Simulation summary

compound & system & functional & remark & result \\
\hline
anatase TiO2 (100) (bulk I41/amd, free-standing slab, 8 cation layers) & 2 by 1 cell, each surface having taken up 10 H2O for every 72 Å² & one-shot HSE06 on r2SCAN+rVV10 orbitals and geometries & this method missed its lab check; some molecules are loosely bound and turn easily; sensitive to the arrangement of H; the k-mesh can miss a band edge & IP (bulk VBM, average of both sides) 7.08 eV \\
second transition state in the aqueous cleavage of the Si-O bond of Si(OSiH3)2(NH2)-OSiH3 (a cluster model of silicon oxynitride) by HF2⁻ & 3 further explicit waters, etchant at 1 mol/L, associative path; at this point: Si-F forms & B3LYP-D4/C-PCM & - & Si–O distance to the leaving group 1.674 Å; magnitude of the imaginary wavenumber 82 cm-1; bond-forming Si–F distance 2.559 Å; forming bond–leaving group bond angle 75 degrees \\
Cr(C6H6)2 in the solid state & molecular crystal, space group Pa-3, 4 formula units per primitive cell & rev-vdW-DF2 & - & dens. 1.597 g/cc; lattice constant 9.532 Å; lowest zone-centre optical phonon wavenumber 46 cm-1 \\
SiO2 (amorphous, surface OH: 4.1 nm⁻²) & band of the antisymmetric deformation of CH3 bonded to C (2 modes per cell) at the reacting site after the step O-H* + Si(nPr)(OMe)3 → O-Si(nPr)(OMe)2* + MeOH, lateral cell size 1.5 nm² & r2SCAN+rVV10 & such values missed their lab check in r2SCAN+rVV10; one small patch, and a learned potential made the glass; the product may have lower forms & harmonic vibrational frequency (intensity-weighted average) 1491 cm-1; harmonic wavenumber with deuterium substituted for hydrogen 1079 cm-1 \\
F on O's site in amorphous Ga2O3 & at an O site originally bonded to Ga at 1.81 Å, Ga at 1.87 Å, Ga at 1.92 Å & HSE06 & a learned potential made the glass; not checked against measurements; one site in one model & O vacancy filling energy relative to ½F2 (q = 0 empty, q = +1 filled, EF at the CBM, negative if exothermic) -3.58 eV; O vacancy filling energy relative to ½F2 (q = +2 empty, q = +1 filled, EF at the CBM, negative if exothermic) -4.73 eV \\
CH3C(C)CC(CH)CH3* fragmentation step giving CH3C(C)CCCH3* + CH* on an Ru(10-11) slab & - & r2SCAN+rVV10//rev-vdW-DF2 & the same calculation in rev-vdW-DF2 missed its lab check & forward barrier Ea,fwd, referenced to the adsorbed reactant 0.65 eV \\
gaseous WOF4(SMe2) & - & PBE0-D3(BJ) & - & W-O bond length (central atom to ligand) 1.675 Å; closest W-F separation between the central atom and its ligands 1.850 Å; max. W-F bond length (central atom to ligand) 1.864 Å; W-S bond length (central atom to ligand) 2.841 Å; central W atomic charge from intrinsic atomic orbitals 2.21 e; q(W) of the central atom from Bader analysis 3.26 e \\
(Sr, Ge)-codoped w-GaN with Sr on 12.5% and Ge on 12.5% of cation sites & zero stress, one Ga36Sr6Ge6N48 special quasirandom structure (SQS), single-domain & LDA & the same calculation in r2SCAN+rVV10 missed its lab check & piezoelectric modulus d33 3.9 pm/V; piezoelectric modulus d31 -1.8 pm/V; piezoelectric modulus d15 -4.7 pm/V; effective piezoelectric coefficient d33,f of a clamped film along c 2.65 pm/V \\